Computed values

At the r2SCAN ΔSCF on r2SCAN+rVV10 geometries level, a Cl atom (bonded to Ta; Cl-Ta 2.34 Å; one of 4 alike) of intact adsorbed TaCl5 on H:Si0.5Ge0.5(100)-(2×1) with both atoms of every dimer singly H-terminated (surface coverage 0.82 nm⁻²) (remark: not checked against measurements; one random arrangement of the alloy) shows a Cl 2p3/2 core-level shift vs. the mean of the 5 Cl atoms bonded to Ta in gas-phase TaCl5 of -2.33 eV, a Cl 2p3/2 CLS, initial-state component, relative to Cl bonded to Ta in TaCl5(g), 5-atom mean of -0.83 eV and a final-state component of the Cl 2p3/2 core-level shift (CLS) vs. Cl bonded to Ta in gas-phase TaCl5, mean of 5 such atoms of -1.50 eV. At the harmonic transition-state theory on r2SCAN+rVV10//rev-vdW-DF2 level, SiCl4(ad) → SiCl3(ad) + Cl(ad) on Co/Si-terminated CoSi(100) precovered with CO at 3.4 × 10¹⁴ cm⁻² (A = 1.17 nm²) (remark: the same calculation in rev-vdW-DF2 missed its lab check on clean surfaces' barriers; any barrier to entering the layer is left out; DFT didn't follow the whole path; the slab's lower magnetic state isn't used; may be too fast, as any rise to the separated fragments isn't counted) shows a common logarithm of the reaction probability per surface collision from the gas phase at 300 °C, layer blocking not included of -0.6. At the ωB97X-D3(BJ) level, the gas-phase ligand exchange Pt(CH3)3Cp + Zn(C2H5)2 → Pt(C2H5)(CH3)2Cp + Zn(C2H5)(CH3) shows a molar reaction entropy Δ_rS at T = 298 K and p = 1 bar of -12.8 J/(mol K) and a change in zero-point energy on reaction of 0.2 kJ mol⁻¹. At the transition-state theory on r2SCAN+rVV10 level, the reaction O-AlBr2* + H2O → O-AlBr(OH)* + HBr (co-reactant's ligand exchange; following O-H* + AlBr3 → O-AlBr2* + HBr; the grafted Al is bonded to one O and two OH of the surface) on hydroxylated α-Al2O3(0001) with 15.3 bridging OH/nm² (surface supercell of 1.37 nm²) (remark: this method missed its lab check on barriers; a lower path may exist; the products lie above the transition state; the saddle may be that of another motion) shows a log₁₀ of the rate of crossing the barrier from the gas, per free site, in s⁻¹, at p = 1 Torr and T = 300 °C of 5.0, a log₁₀ of the rate of crossing the barrier from the gas, per free site, in s⁻¹, at p = 1 Torr and T = 400 °C of 4.8, a log10 k (s⁻¹) for barrier crossing from the adsorbed state, 100 °C of 6.4, a log10 k (s⁻¹) for barrier crossing from the adsorbed state, 200 °C of 7.9, a log10 k (s⁻¹) for barrier crossing from the adsorbed state, 300 °C of 9.0 and a log10 k (s⁻¹) for barrier crossing from the adsorbed state, 400 °C of 9.7. According to RPBE, a 6-atom Mg cluster on the bare ZrN(100) surface (minimum-energy configuration found, non-reacted with the surface) (remark: the same calculation in r2SCAN+rVV10 missed its lab check; a larger cell may hold a lower, longer shape) has a per-atom dissociation energy of the supported cluster into isolated adatoms of 0.53 eV, an E_form per atom (vs. bulk metal) of 0.20 eV, a per-atom atomisation energy of the adsorbed cluster into gas-phase atoms, leaving the clean slab of 1.14 eV, a ΔE of fission into supported clusters of size 4 and 2 of 1.12 eV and a ΔE of fission into supported clusters of size 3 and 3 of 1.48 eV. At the transition-state theory with Eckart tunneling on r2SCAN-D4//ωB97X-D3(BJ) level, the protolytic ligand substitution of Co(CH2CHCH2)(CO)3(g) with HN(CH3)2(g) that produces Co(N(CH3)2)(CO)3(g) and releases CH3CHCH2(g) (remark: the same calculation in ωB97M-V missed its lab check on rates; needs a change of spin, so may be far slower) shows a log10 of the high-pressure-limit rate constant (cm³ molecule⁻¹ s⁻¹) for the triplet pathway at 100 °C of -34.3, a log10 of the high-pressure-limit rate constant (cm³ molecule⁻¹ s⁻¹) for the triplet pathway at 200 °C of -29.9, a log10 of the high-pressure-limit rate constant (cm³ molecule⁻¹ s⁻¹) for the triplet pathway at 300 °C of -27.0 and a log10 of the high-pressure-limit rate constant (cm³ molecule⁻¹ s⁻¹) for the triplet pathway at 400 °C of -24.8. At the DFT-r2SCAN level, Ge at the symmetric Σ7 [-111] tilt grain boundary on the (321) plane in bcc Mo (solute on the Mo site 0.8 Å away from the interface plane, boundary area of 0.93 nm² per solute atom) (remark: this method missed its lab check) shows an energy of the segregated solute minus that of the solute on a substitutional site in bulk Mo of -0.43 eV. At the rev-vdW-DF2 level, SiH4 adsorbed on the Ru(10-15) surface with 1.8 preadsorbed acetylacetonate ligands per nm² (1.69 nm² cell, acac: acetylacetonate) (remark: this method missed its lab check on clean surfaces; an adsorbed state may be short-lived; it may split as it lands) shows an adsorption energy E_ads (negative = bound) of -3.14 eV.